Compound; System; Theory; Remark; Energy change on moving the solute from a substitutional site in bulk Mo to the most stable segregation site [eV]
Ni at the Σ13 (510)[001] symmetric tilt grain boundary in bcc Mo; one solute atom per 0.76 nm²; RPBE; the same calculation in r2SCAN missed its lab check; -1.37